DFT results

* monoclinic Sr2As2O2TeSe2 (C2/m): PBEsol (remark: doubtful) average electron effective mass 0.25 m₀
* Cu2HgSiS4 (I-42m): r2SCAN50+SOC calculated Eg^dir 4.207 eV
* tetragonal strontium tin oxide: r2SCAN density ρ 6.376 g cm⁻³, mean nearest-neighbor separation 2.161 Å, a-axis lattice constant 5.675 Å, lattice constant c 8.225 Å, mean nearest-neighbour (NN) distance of tin for a coordination number of 6 2.052 Å; vs experiment: SrSnO3 (perovskite, Pnma): density 6.434 g/cm³ (from unit-cell volume)
* Sn2S3Te (Pm), on the lattice of W2S3Te: HSE06+D3(BJ) calculated bandgap energy 0.0 eV
* tetragonal CdHg2BeTe4 (I-4): r2SCAN calculated bandgap energy 0.8 eV
* orthorhombic Al2B3N5 (Imm2): PBEsol+D3(BJ) calculated Eg^dir 3.116 eV
* rhombohedral indium(II) sulfide (InS) (R3m): r2SCAN+D3(BJ) calculated Eg^dir 1.263 eV; vs experiment: InS (β, orthorhombic): smallest direct gap 2.58 eV
* tetragonal Ga2AlAsSb2 (I-4m2), uniaxial strain ε = -1% along [110]: HSE06 DOS within ~0.2 eV of EF 0.340 states/eV per atom